NbSn3S8 [P-3m1, trigonal] by LDA (VWN) (remark: doubtful: it includes the strain energy of another functional's geometry) -> energy of mixing from SnS2 and NbS2 in the P-3m1 structure 72.75 meV/atom